orthorhombic LaGaO3 (Pnma), (112) surface by DFT (r2SCAN) => specific surface energy 1.24 J/m^2
Ra2Rh5B4 (Fmmm), (010) surface, another cut by DFT (r2SCAN) => specific surface energy 1.12 J/m^2
(10-10) KPd3In2 surface (No. 191) by DFT (r2SCAN) => specific surface energy 0.83 J/m^2
(0001) CdGeI surface (No. 164) by r2SCAN+D4 => specific surface energy 0.08 J/m^2
Y2Mo4Al3B6 (R-3m), (0001) surface by r2SCAN+rVV10 => specific surface energy 2.31 J/m^2
(001) BaTcSi surface (No. 129) by DFT (PBE) => specific surface energy 0.16 J/m^2
(112) AcAgSi surface (No. 109) by DFT (r2SCAN) => specific surface energy 0.90 J/m^2
(310) La3ThN4 surface (No. 221) by DFT (r2SCAN) => specific surface energy 0.96 J/m^2
(100) BaNiN surface (No. 57) by DFT (r2SCAN) => specific surface energy 0.90 J/m^2
(100) CsCl-type ScMg surface by DFT (r2SCAN) => specific surface energy 1.12 J/m^2
(310) WOSe2 surface (No. 67) by r2SCAN+rVV10 (remark: perhaps lowered by a distortion) => specific surface energy 0.15 J/m^2
(10-14) La2NS surface (No. 166) by DFT (r2SCAN) => specific surface energy 0.67 J/m^2
(111) yttrium monoxide surface (No. 225) by DFT (PBE) => specific surface energy 0.70 J/m^2
AuTiS2 (P-6m2), (10-10) surface by DFT (PBE) => specific surface energy 0.77 J/m^2
(0001) 4H-tin(IV) sulfide surface by r2SCAN+rVV10 => specific surface energy 0.13 J/m^2
(010) BaIn2Te4 surface (No. 66) by r2SCAN+rVV10 => specific surface energy 0.43 J/m^2